formula	case	theory	remark	ΔEB(Sb 3d) relative to Sb_Si (q = +1) [eV]
Si-I	antimony–vacancy pair (Sb_{Si}–v_{Si}), charge -1, atom: Sb with 6 Si at 2.82 to 2.83 Å, part of the defect	PBEsol ΔSCF on r2SCAN geometries	such values missed their lab check, which had only other elements; the ground state's spin is unsure; one k-point can split like atoms by about 0.3 eV; less sure, as charge may have moved towards the hole	-0.86